* β-Si3N4(0001) with 6.0 NH2 and 6.0 NH per nm², reaction N-H* + Zr(NMe2)4 → N-Zr(NMe2)3* + HNMe2 (first ligand exchange), 1.50 nm² cell: ωB97M-V//r2SCAN+rVV10 (remark: not checked against measurements) adsorption energy of the reactant before it reacts (negative values mean binding) -0.98 eV, E_rxn (separated products vs. separated reactants) -0.80 eV, reaction energy from separated reactants to adsorbed products, before desorption -0.91 eV, E_des (product) 0.11 eV
* OH-terminated amorphous InGaZnO4 (6.9 OH nm⁻²), reaction O-H* + InCl3 → O-InCl2* + HCl (first ligand exchange), cell area 1.16 nm²: HSE06-D3(BJ)//r2SCAN+rVV10 (remark: not checked against measurements; one patch of a glass that a learned potential made) ΔE_ads of the pre-reaction complex (negative when bound) -2.24 eV, energy of reaction ΔEr (reactants and products both separated) -0.65 eV, net energy change from isolated reactants to isolated products at the most favorable site examined -0.98 eV, reaction energy from isolated reactants to adsorbed products (before desorption) -0.98 eV, energy cost of releasing the product molecule from the surface into the gas phase 0.33 eV
* α-cristobalite SiO2(101) surface with a single-silanol density of 4.9 nm⁻², reaction O-AlMe(OiPr)* + H2O → O-Al(OH)(OiPr)* + CH4 (co-reactant's ligand exchange; following O-H* + AlMe2(OiPr) → O-AlMe(OiPr)* + CH4; the grafted Al is bonded to one O and one OH of the surface), 1.63 nm² supercell: RPBE//r2SCAN+rVV10 (remark: not checked against measurements) adsorption energy of the reactant before it reacts (negative values mean binding) -0.47 eV, E_rxn (separated products vs. separated reactants) -1.38 eV, reaction energy from separated reactants to adsorbed products, before desorption -1.27 eV, E_des (product) -0.11 eV
* hydrogen-passivated (2×1) reconstruction of the silicon (001) surface, outside the reaction site, reaction SiH4(g) → SiH3* + H* (dissociative adsorption) at the two atoms of one dimer (bare Si and bare Si), 2.36 nm² supercell: HSE06-D3(BJ)//r2SCAN+rVV10 with a ωB97M-V cluster correction (remark: not checked against measurements) adsorption energy of the reactant before it reacts (negative values mean binding) -0.36 eV, product energy referenced to the separated reactants -2.38 eV
* otherwise H-covered 4H-SiC(000-1) with bilayer steps, reaction GeH4(g) → GeH3* + H* (dissociative adsorption; GeH3 goes to the C atom and H to the Si atom) at an atom of a step's edge and the lower terrace's nearest (bare Si and bare C), 2.62 nm² cell: RPBE//r2SCAN+rVV10 (remark: not checked against measurements) adsorption energy of the reactant before it reacts (negative values mean binding) 0.12 eV, product energy referenced to the separated reactants -1.68 eV, energy change from the separated reactants to the product, at the best site located -2.89 eV
* AlN(10-10) passivated with NH2 on Al and H on N, one on each top-layer atom, reaction N-AlCl2* + N2H4 → N-AlCl(NHNH2)* + HCl (co-reactant's ligand exchange; following N-H* + AlCl3 → N-AlCl2* + HCl; the grafted Al is bonded to one N and two NH2 of the surface), 0.93 nm² supercell: RPBE//r2SCAN+rVV10 (remark: not checked against measurements) adsorption energy of the reactant before it reacts (negative values mean binding) 0.01 eV, E_rxn (separated products vs. separated reactants) 1.38 eV, reaction energy for the lowest-energy site found, between separated reactants and separated products 1.03 eV, reaction energy from separated reactants to adsorbed products, before desorption 0.92 eV, E_des (product) 0.46 eV
* fluorinated monoclinic ZrO2(-111), with 18.0 F per nm², ligand transfer F* + HBr → Br* + HF, which hands Br to a top Zr atom (originally bonded to 5 F and 3 O), 1.33 nm² cell: r2SCAN+rVV10 (remark: not checked against measurements; the starting site has a lower form; the surface is metastable, as it has a lower form) ΔE_ads before reaction (negative if bound) -0.36 eV
* amorphous HfF4, ligand transfer F* + Hhfac → hfac* + HF, which hands hfac to a top Hf atom (originally bonded to 6 F), 1.39 nm² supercell: HSE06-D3(BJ)//r2SCAN+rVV10 (remark: not checked against measurements; one site of one small amorphous model) ΔE_ads before reaction (negative if bound) -1.26 eV, reaction energy from the separated reactants to the adsorbed products, before desorption 0.18 eV, overall reaction energy for the lowest-energy surface structure found, separated reactants to separated products -0.61 eV
* Si0.5Ge0.5(100)(2×1) with two H per dimer (one on each atom), etch step (*Si)2Ge(OH)2 + H2O(g) → (*Si)Ge(OH)3 + *SiH (H2O breaking the Ge-Si back bond; once the site has reacted with 1 H2O), fourfold-coordinated Ge, initially 1.79/1.80 Å from its O neighbors and 2.40/2.41 Å from its Si neighbors, 2.41 Å bond dissociates, 1.22 nm² simulation cell: HSE06-D3(BJ)//r2SCAN+rVV10 with a ωB97M-V cluster correction (remark: not checked against measurements; one random arrangement of the alloy) ΔE_ads prior to reaction (< 0 when bound) -0.46 eV, relative energy of the product (separated reactants = 0) -0.08 eV
* Ge(111), with one H on each top Ge atom, etch step (*Ge)GeHCl2 + HF(g) → *GeH + GeHCl2F(g) (HF breaking the last Ge-Ge back bond), 1.25 nm² cell: r2SCAN+rVV10 (remark: not checked against measurements) ΔE_ads prior to reaction (< 0 when bound) -0.29 eV, energy of reaction for infinitely separated reactants and products 0.21 eV, reaction energy from separated reactants to adsorbed products -0.02 eV, energy required to desorb the volatile reaction product 0.23 eV
* clean (-111)-oriented slab of monoclinic HfO2, ligand transfer O* + TiF4 → O-TiF3* + F*, which hands F to a top Hf atom (originally bonded to 6 O), 1.31 nm² supercell: rev-vdW-DF2//r2SCAN+rVV10 (remark: not checked against measurements) ΔE_ads before reaction (negative if bound) -2.40 eV, energy of reaction, separated reactants to product -2.24 eV, product energy relative to the isolated reactants, at the most favourable site found -2.32 eV